compound, symmetry, case, theory, remark, result
MoCoNiSi3, Pm, -, MACE-MPA-0 (machine-learned potential), -, bulk modulus B 178 GPa
ruthenium monoboride (RuB), P6_3/mmc, "(10-10) facet, 4.9 Å thick film", SG4, -, calculated electronic band gap 0.0 eV
yttrium tetraboride (YB4), P4/mbm, "point defect P(B) (site 1 of 3), substituted fraction x = 1/32", r²SCAN, -, energy of substitution 3.6 eV
RbKMg6Cd2P6, Fmm2, -, HSE, -, crystal density 2.899 g/cc; average nearest-neighbour interatomic distance 2.713 Å; a 8.687 Å; length of lattice vector b 8.723 Å; c lattice constant 20.59 Å; average distance from K to its 20 nearest neighbors 4.028 Å
lithium tetracyanoborate (LiBC4N4), P-43m, "point defect Ge(B), substituted fraction x = 1/4", DD-r²SCANH, "doubtful: the run may have ended in a false, metastable or unconverged electronic or spin state", calculated largest energy gap near the Fermi level 7.942 eV; calculated E_LUMO − E_HOMO 0.000 eV
La2LuNiAl3Ge2, Amm2, -, r²SCAN, -, average volume per atom 21 A^3/atom
HfNiGe2, P4/nmm, "neutral point defect Hf(Ni), 32-atom cell, μi = μi(pure element)", GGA-PBEsol, -, defect formation energy 1.2 eV
HfTi2C2, R-3m, "(11-20) facet, 9.4 Å thick film", r²SCAN, -, E_vac − EF 3.2 eV
Mg9LaY2, R-3m, "point defect Sr(La), substituted fraction x = 1/4", GGA-PBEsol, -, DOS within ~0.4 eV of EF 0.886 states/eV per atom
PdNiIn3, P-3m1, "(11-20) facet, 4.4 Å thick film", DFT-LDA, doubtful: it includes the strain energy of another functional's geometry, surface energy γ 1.2 J m-2
delafossite LaCuO2, -, "point defect Nb(Cu), substituted fraction x = 1/8", BLYP, doubtful: it includes the strain energy of another functional's geometry, energy of substitution 1.4 eV
CsHO, Pnma, "(110) facet, 9.2 Å thick film", WC, doubtful: it includes the strain energy of another functional's geometry, surface energy γ 0.2 J m-2